Simulation summary

intermetallic Ti₆RhZn [No. 200] | r2SCAN | states at the Fermi level 0.82 per eV per atom
Sc₈As₄S₃ [No. 12] | r2SCAN | states at the Fermi level 0.47 per eV per atom
intermetallic La₂IrPd₃In₂ [No. 156] | r2SCAN | states at the Fermi level 0.45 per eV per atom
nickel cobalt palladium sulfide (NiCoPdS₄) [No. 74] | r2SCAN | states at the Fermi level 0.37 per eV per atom
intermetallic MgZrZn₁₇ [No. 160] | r2SCAN | states at the Fermi level 0.21 per eV per atom
intermetallic TaRh₆Pt₅ [No. 65] | r2SCAN | states at the Fermi level 1.07 per eV per atom
europium tin bromide (EuSnBr₄) [No. 166] | r2SCAN+rVV10 | states at the Fermi level 0.17 per eV per atom
strontium rhodium silicide (SrRh₃Si₇) [No. 167] | r2SCAN | states at the Fermi level 0.26 per eV per atom